DFT results

We ran PBEsol on HgPt6Pd2BaSi8 (P1) and found that its shear modulus μ is 51 GPa and its Young modulus is 136 GPa.
When ZnRuNi6 (P-6m2) is calculated with r2SCAN, the shear modulus μ is 83 GPa and the Young modulus is 218 GPa.
When Bi3Ba3O8 (P-1) is calculated with r2SCAN+U, the shear modulus μ is 35 GPa and the Young modulus is 92 GPa.
We ran PBEsol on CuLaSb2 (P4/nmm) and found that its shear modulus μ is 33 GPa and its Young modulus is 85 GPa.
When Co6B2As (Immm) is calculated with r2SCAN, the shear modulus μ is 99 GPa and the Young modulus is 259 GPa.
When ZrPbCa2O6 (P21/c) is calculated with r2SCAN, the shear modulus μ is 76 GPa and the Young modulus is 194 GPa.
We ran r2SCAN on Sc5Ge2S3 (I4/mmm) and found that its shear modulus μ is 58 GPa and its Young modulus is 143 GPa.
We ran r2SCAN on Ru8Ca4SrBaSi8 (P-42m) and found that its shear modulus μ is 52 GPa and its Young modulus is 135 GPa.
When Cd3Pd2 (P2/m) is calculated with r2SCAN+rVV10, the shear modulus μ is 29 GPa and the Young modulus is 80 GPa.
We ran r2SCAN on Pt3Co8 (C2/m) and found that its shear modulus μ is 86 GPa and its Young modulus is 227 GPa.
We ran r2SCAN on Hf2N3 (Ia-3) and found that its shear modulus μ is 68 GPa and its Young modulus is 186 GPa.
When Zn2Cu21Pt12La (R-3) is calculated with r2SCAN, the shear modulus μ is 44 GPa and the Young modulus is 122 GPa.
We ran r2SCAN on Ta7Cs4Se14 (Pm) and found that its shear modulus μ is 23 GPa and its Young modulus is 60 GPa.
We ran r2SCAN on TiGaCsGeO6 (C2) and found that its shear modulus μ is 12 GPa and its Young modulus is 27 GPa.
We ran r2SCAN on ThCaB4C2 (R-3m) and found that its shear modulus μ is 100 GPa and its Young modulus is 242 GPa.
We ran r2SCAN+rVV10 on TaSn3Ti2Se3S3 (P63) and found that its shear modulus μ is 23 GPa and its Young modulus is 61 GPa.